DFT results

| Formula | Symmetry | Theory | Remark | Formation energy per atom [eV per atom] |
|---|---|---|---|---|
| SnZnO₂ | P4mm | vdW-DF2 | - | -1.47 |
| RuGe | Pm3̄m | r2SCAN | - | -0.22 |
| KV6O15F | Amm2 | PBE+U | - | -2.23 |
| Cd3Hg2S2Te3 | Cm | r2SCAN | doubtful: it includes the strain energy of another functional's geometry | -0.43 |
| Al₃CuLi₂O₆ | C2/m | PBEsol | doubtful: it includes the strain energy of another functional's geometry | -2.41 |
| TaNb3As2Bi2 | Cm | PET-OMat-S (machine-learned potential) | - | -0.11 |
| Zn₅CaO₆ | P3m1 | PBEsol | - | -1.66 |
| AsNbO₄ | P4̄m2 | SevenNet-0 (machine-learned potential) | - | -1.68 |
| Pb₂Cd₄SeS₅ | P3m1 | LDA | - | -0.55 |
| V₄BiLiO₁₂ | P1̄ | PBEsol | - | -2.25 |
| NiAl₂Co | Cm | optB88-vdW | - | -0.52 |
| In₉Co₂K | P6/mmm | PBE | - | -0.08 |